Computed values

When the gas-phase dissociative electron attachment e⁻ + InMe(SH) → InMe⁻ + SH is calculated with B2GP-PLYP-D3(BJ)//ωB97X-D3(BJ) (remark: not checked against measurements), the 0 K thermochemical limit for the reaction is 1.68 eV.